According to LC-ωPBE-D3(BJ)/SMD//B3LYP-D4 with no outer waters, the aqueous conversion of [RuF(OH)4(H2O)]²⁻ (octahedral, doublet) to [RuF(OH)4]²⁻ (square pyramidal, quartet) (balanced with H2O(l)) (remark: not checked against measurements) has a ΔG°(25 °C) of 20.3 kJ/mol.

At the scalar-relativistic r²SCAN level, an isolated neutral Sb–Bi atom pair (state: lowest found, ratio: interaction energy / unscreened nuclear repulsion energy) (remark: not checked against measurements) shows a ratio of the interatomic potential to the unscreened nuclear Coulomb repulsion at 0.9 Å of 0.00875, a ratio of the interatomic potential to the unscreened nuclear Coulomb repulsion at 1 Å of 0.00618 and a ratio of the interatomic potential to the unscreened nuclear Coulomb repulsion at 1.1 Å of 0.00435.

According to PBE0-D3(BJ)/SMD//B3LYP-D4, the aqueous cleavage of the Si-O bond of Si(OH)3-OSiH3 (a cluster model of SiO2) by HF (3 further explicit waters, etchant at 1 mol/L, associative path) (remark: this method missed its lab check) has a Gibbs free energy barrier at 25 °C (largest rise from the reactants or any preceding minimum) of 58.3 kJ/mol and a common logarithm of the transition-state theory (TST) rate per bond per second in 1 molar etchant at 25 °C of 2.6.

According to PBEsol ΔSCF on r²SCAN+rVV10 geometries, a surface Ru atom (bonded to O and 9 Ru, and to N of the adsorbate; 1.1 Å below the adsorbate-free surface's top heavy atom) beside the adsorbed product of the step SiMe3(NMe2) → SiMe3* + NMe2* on Ru(0001)-(2×2) with 0.25 ML of O in hcp sites (surface coverage 0.99 nm⁻²) (remark: its lab check passed, but had no case like this; the product may have lower forms) has a Ru 3d5/2 BE (vs. E_F, one-point calibration to experiment) of 280.23 eV and a Ru 3d5/2 binding energy shift relative to the substrate peak of 0.24 eV.

At the HSE06-D3(BJ)//r²SCAN+rVV10 level, the reaction [C6H4N3]* + HfCl4 → Cl* + [C6H4N3]HfCl3 at a full inhibitor layer of benzotriazole (bound by benzotriazole + NH2* → C6H4N3* + NH3; 3.4 per nm²), less one molecule per cell, on a-Si3N4 with 4.3 NH2/nm² and 4.3 NH/nm² (1.16 nm² supercell) (remark: not checked against measurements; an unconfirmed saddle; its edge-sharing tetrahedra may be unusually reactive; one patch of a glass that a learned potential made; the slab has a lower form) shows an E_TS relative to the separated reactants of -0.81 eV and a reaction barrier from the adsorbed state of 0.74 eV.

At the r2SCAN level, Cl interstitial in amorphous In-Ga-Zn-O (In:Ga:Zn = 1:1:2) (E_F = E_CBM, with respect to ½Cl2, site geometry at charge -1: chloride ion, d(Cl–Zn) = 2.37 Å, d(Cl–In) = 2.68 Å) (remark: a learned potential made the glass; not checked against measurements; one site in one model) shows a formation energy in charge state -1 of -1.60 eV.

At the B3LYP-D4/C-PCM level, the first intermediate in the aqueous cleavage of the Ge-Ge bond of GeHF2-GeH3 (a cluster model of germanium) by F⁻ (3 further explicit waters, etchant at 1 mol/L, associative path; at this point: adduct) shows a Ge(central)–Ge(leaving) bond length of 2.434 Å.

According to r²SCAN with HSE06 band edges, P_i in m-HfO2 (remark: a lower state may be missing) has a highest thermodynamically stable charge state of 5 e and a lowest stable defect charge state of -3 e.